DFT results

Calculations on TmMo₂SbO₉ [C2/c, #15] with r²SCAN yield an energy separation ΔE to the next valence band of 0.00 eV.
With r²SCAN, we obtain for LaYS₃ [P2₁/m, #11] an energy separation ΔE to the next valence band of 0.08 eV.
With r2SCAN+rVV10, we obtain for KErSnCl₆ [P312, #149] an energy separation ΔE to the next valence band of 1.37 eV.
With r²SCAN, we obtain for CaLa₃VO₈ [Cmcm, #63] an energy separation ΔE to the next valence band of 0.00 eV.
Calculations on SrSn₂Se₃ [P-3m1, #164] with r2SCAN+rVV10 yield an energy separation ΔE to the next valence band of 1.59 eV.
Calculations on Ag₂MgPdF₆ [C2/m, #12] with r²SCAN yield an energy separation ΔE to the next valence band of 0.30 eV.
Calculations on P4O6 [P21/m] with r2SCAN+rVV10 yield an energy separation ΔE to the next valence band of 0.00 eV.
Calculations on C₁₅H₆BrNO₃ [P-1, #2] with r2SCAN+rVV10 yield an energy separation ΔE to the next valence band of 0.02 eV.
Calculations on BaMg₂Hf₂O₇ [I4/mmm, #139] with r²SCAN yield an energy separation ΔE to the next valence band of 0.00 eV.
Calculations on NaBaAgGeS₄ [I-4, #82] with r²SCAN yield an energy separation ΔE to the next valence band of 1.02 eV.
Calculations on Rb₂NdSmS₄ [P2/m, #10] with r2SCAN+rVV10 yield an energy separation ΔE to the next valence band of 0.00 eV.
With r²SCAN, we obtain for LiHfRhSn [F-43m] an energy separation ΔE to the next valence band of 0.31 eV.
With r²SCAN, we obtain for PaTaO₅ [C2/c, #15] an energy separation ΔE to the next valence band of 0.24 eV.
Calculations on NASICON-type SrZr₄(PO₄)₆ with r²SCAN yield an energy separation ΔE to the next valence band of 0.00 eV.
Calculations on K₂PbBe₂F₈ [R-3m, #166] with r²SCAN yield an energy separation ΔE to the next valence band of 0.77 eV.
With r2SCAN+rVV10, we obtain for Tl₂PdI₄ [P4/mmm, #123] an energy separation ΔE to the next valence band of 0.24 eV.
With r2SCAN+rVV10, we obtain for Cs₂Zr(BO₃)₂ [R-3m, #166] an energy separation ΔE to the next valence band of 0.40 eV.
With r²SCAN, we obtain for AgH₃C₅O₃S [P-1, #2] an energy separation ΔE to the next valence band of 0.27 eV.
Calculations on LaAl3H12 [R-3m] with r²SCAN yield an energy separation ΔE to the next valence band of 0.00 eV.
Calculations on CsPbBrCl₂ [P4/mbm, #127] with r2SCAN+rVV10 yield an energy separation ΔE to the next valence band of 1.08 eV.
Calculations on C₉H₆N₂OS₂ [P-1, #2] with r2SCAN+rVV10 yield an energy separation ΔE to the next valence band of 0.09 eV.
Calculations on C₂₄H₃₀N₂O₆ [P1, #1] with r2SCAN+rVV10 yield an energy separation ΔE to the next valence band of 0.20 eV.
Calculations on Ca₂SiF₈ [C2/m, #12] with r²SCAN yield an energy separation ΔE to the next valence band of 0.01 eV.
Calculations on Rb₄PdO₂ [R-3m, #166] with r2SCAN+rVV10 yield an energy separation ΔE to the next valence band of 0.00 eV.